First-principles data

Crystal & Case & Method & Remark & Result \\
\hline
hexagonal germanium dioxide & N$_{\mathrm{O}}$–N$_{\mathrm{O}}$ complex, charge +1, C1 symmetry, local vibrational mode: the 2nd highest of 5, in a phonon gap & r²SCAN & - & mode KE fraction on one nearby O 0.30; fractional contribution to the mode's kinetic energy from the defect's other nitrogen atom 0.25; mode kinetic energy fraction on one of the two defect N atoms 0.24; fractional contribution to the mode kinetic energy from a Ge neighbour 1.96 Å away from the N of the defect 0.04; inclination to the c axis of the motion of the other atom of the defect's nitrogen pair 52 deg \\
amorphous phase of InGaZnO$_{4}$ (3 K/ps quench) & O atom (bonded to 1 In, 1 Ga and 1 Zn; 3.48 Å from the defect) at an O vacancy with one H 3.6 Å away (charge -1; as H on metal; the missing O was bonded to 2 In and 1 Zn; the metals nearest to the vacant site are Zn at 1.4 Å, Ga at 1.5 Å, In at 2.4 Å, Zn at 2.9 Å and Zn at 3.5 Å) & HSE06 on r2SCAN geometries & such values missed their lab check; a learned potential made the glass; metals trap two of the electrons, and in HSE06 such forms are almost never as stable as charge +1 & nuclear quadrupole coupling constant C_Q of ¹⁷O 5.47 MHz \\